Crystal  Symmetry  System  Functional  Ionisation energy [eV]
RbNbAsO5Cl  P4/nmm  (100) surface, 13.4 Å film  HSE06 hybrid DFT  8.48
YScN2(010) surface  C2/m, No. 12  thickness t = 5.0 Å  r2SCAN meta-GGA  2.82